Computed values

Crystal & Case & Method & Remark & Force on the incident particle [eV/Å] & Distance r from the incident particle to the nearest Si atom [angstrom] & Height of the topmost host atom minus that of the projectile [angstrom] & Kinetic energy of the projectile [eV] \\
\hline
reconstructed adsorbate-free β-Si$_{3}$N$_{4}$(0001) & one impact of a neutral 5 eV H atom, incident along the normal, on a line that passes 1.78 Å from N 0.8 Å below the top and 0.46 Å from Si 1.9 Å below the top, slab at 0 K, at the moment of the greatest force on the projectile & r²SCAN molecular dynamics & one trajectory, not a mean & 17.7 & 1.11 & 0.90 & 0.78 \\